Computed values

Neutral antisite Ti on the Al sublattice in tetragonal TiNiAl2 [P4/mmm] (32-atom supercell, referenced to the pure elements) was studied in DFT (PBEsol), where its defect formation energy equals 0.82 eV. A neutral missing Pd atom in tetragonal PdIn2 [I4/mcm] (supercell of 24 atoms, under palladium-rich conditions) was studied in PET-OMat-S (machine-learned potential), where its defect formation energy equals 1.34 eV. Within r2SCAN+D4, a neutral interstitial F atom in trigonal Cd6STe5 [P3m1] (36-atom supercell, referenced to the pure elements) is found to have a defect formation energy of -2.13 eV. Within MACE-MPA-0 (machine-learned potential), a neutral interstitial B atom in monoclinic PtNi5GeSi5 [Pm] (24-atom supercell, referenced to the pure elements) is found to have a defect formation energy of 1.51 eV. A neutral interstitial N atom in orthorhombic CaW2B6 [Immm] (27-atom supercell, referenced to the pure elements) was studied in hybrid DFT (HSE06) (remark: doubtful: it includes the strain energy of another functional's geometry), where its defect formation energy equals 1.43 eV. Within PET-OMAD-S (machine-learned potential), a neutral Zr-on-Ca antisite in CaY2ZrP4 [P2/m] (32-atom cell, from the pure elements) is found to have a defect formation energy of -1.06 eV. Within r2SCAN+rVV10, neutral antisite Ti on the Pt sublattice in trigonal TiPtS4 [P-3m1] (36-atom supercell, referenced to the pure elements) is found to have a defect formation energy of -2.69 eV. Neutral antisite Nb on the Au sublattice in tetragonal NbAu2 [I4/mmm] (supercell of 27 atoms, under niobium-rich conditions) was studied in PBEsol+SOC, where its defect formation energy equals -0.17 eV. Within DFT (r2SCAN), a neutral missing N atom (next to 6 Ti) in triclinic Ti5Hf2C2N5 [P-1] (28-atom supercell, referenced to the pure elements) is found to have a defect formation energy of 3.25 eV. Within r2SCAN+rVV10, a neutral missing Si atom in tetragonal ScNbSi [I4/mmm] (30-atom supercell, referenced to the pure elements) (remark: doubtful: it includes the strain energy of another functional's geometry) is found to have a defect formation energy of 3.22 eV. A neutral Zn vacancy in SrAu2ZnSn [I-4m2] (25-atom cell, from the pure elements) was studied in DFT (r2SCAN), where its defect formation energy equals 0.58 eV. A neutral missing Rb atom (site 3 of 3) in monoclinic Rb3KCu2P2 [Pm] (32-atom supercell, referenced to the pure elements) was studied in DFT (r2SCAN), where its defect formation energy equals 0.88 eV. A neutral missing Ba atom (next to 6 Au, 1 Ba and 6 Ge) in monoclinic Ba4Au5Ge3 [Cm] (36-atom supercell, referenced to the pure elements) was studied in DFT (r2SCAN), where its defect formation energy equals 3.07 eV. Within hybrid DFT (HSE06), a neutral N interstitial in Hf6FeGe2 [P31m] (27-atom cell, from the pure elements) (remark: doubtful: it includes the strain energy of another functional's geometry) is found to have a defect formation energy of -2.99 eV. A neutral Sc vacancy (4-fold site) in MgYSc4Se8 [R3m] (28-atom cell, from the pure elements) was studied in mBEEF (remark: doubtful: it includes the strain energy of another functional's geometry), where its defect formation energy equals 2.63 eV. Within PET-OMat-S (machine-learned potential), a neutral missing Ni atom in monoclinic PtNiSb4 [P2/m] (24-atom supercell, referenced to the pure elements) is found to have a defect formation energy of 1.67 eV. A neutral H interstitial in LiScAs2O7 [C2] (33-atom cell, from the pure elements) was studied in r2SCAN+D3(BJ) (remark: doubtful: it includes the strain energy of another functional's geometry), where its defect formation energy equals 0.96 eV. Within DFT (r2SCAN), a neutral missing Al atom (4-fold site) in monoclinic MgInAlO4 [Cm] (28-atom supercell, referenced to the pure elements) is found to have a defect formation energy of 11.55 eV. Neutral antisite Bi on the Cu sublattice in cubic CuSnBi [F-43m] (24-atom supercell, referenced to the pure elements) was studied in DFT (r2SCAN), where its defect formation energy equals 1.50 eV. A neutral missing Cl atom (site 1 of 2) in tetragonal Cs2NiCl5 [I4mm] (32-atom supercell, referenced to the pure elements) was studied in hybrid DFT (HSE06) (remark: doubtful: it includes the strain energy of another functional's geometry), where its defect formation energy equals 0.55 eV. A neutral missing In atom in hexagonal Ti5In [P-62m] (supercell of 36 atoms, under indium-rich conditions) was studied in hybrid DFT (HSE06) (remark: doubtful: it includes the strain energy of another functional's geometry), where its defect formation energy equals 3.45 eV. Within SevenNet-0 (machine-learned potential), a neutral native S interstitial in trigonal NbSnS2Se2 [P-3m1] (24-atom supercell, referenced to the pure elements) (remark: doubtful: it includes the strain energy of another functional's geometry) is found to have a defect formation energy of 0.98 eV. Neutral antisite Sn on the S sublattice (site 1 of 5) in trigonal Mo3SnS5Se3 [P3m1] (36-atom supercell, referenced to the pure elements) was studied in rVV10, where its defect formation energy equals 2.73 eV. Within PET-MAD-S 1.6 (machine-learned potential), neutral antisite vanadium on the Au sublattice in orthorhombic V5Au [Cmmm] (supercell of 24 atoms, under gold-rich conditions) is found to have a defect formation energy of -0.11 eV. A neutral missing Ga atom (site 2 of 2) in monoclinic InGaP2 [Cm] (32-atom supercell, referenced to the pure elements) was studied in MACE-MPA-0 (machine-learned potential), where its defect formation energy equals 2.67 eV. Neutral antisite Ni on the Cu sublattice (site 2 of 2) in tetragonal Sc4NiCu3 [P4/mmm] (32-atom supercell, referenced to the pure elements) was studied in PET-OMat-S (machine-learned potential), where its defect formation energy equals -0.44 eV. Within r2SCAN+D3(BJ), a neutral Se vacancy (site 2 of 3) in Sb6S2Se3Te4 [P1] (30-atom cell, from the pure elements) (remark: doubtful: it includes the strain energy of another functional's geometry) is found to have a defect formation energy of 1.40 eV. A neutral missing Ag atom in tetragonal La5Ag2Sb [I4/mcm] (32-atom supercell, referenced to the pure elements) was studied in hybrid DFT (HSE06) (remark: doubtful: it includes the strain energy of another functional's geometry), where its defect formation energy equals 1.00 eV. Within SevenNet-0 (machine-learned potential), a neutral missing Ti atom in rhombohedral Ti2Al2Hf2C5 [R-3m] (33-atom supercell, referenced to the pure elements) is found to have a defect formation energy of 4.80 eV. A neutral La vacancy in cubic Laves phase LaAl2 [Fd-3m] (24-atom cell, Al-rich) was studied in PET-MAD-S 1.6 (machine-learned potential), where its defect formation energy equals 0.55 eV. A neutral P-on-Ru antisite (4-fold site) in ZrRu6P4 [P-6m2] (33-atom cell, from the pure elements) was studied in r2SCAN+SOC (remark: doubtful: it includes the strain energy of another functional's geometry), where its defect formation energy equals 3.09 eV. Within hybrid DFT (HSE06), a neutral interstitial C atom in hexagonal Sc2TeSe [P-6m2] (48-atom supercell, referenced to the pure elements) (remark: doubtful: it includes the strain energy of another functional's geometry) is found to have a defect formation energy of 1.68 eV.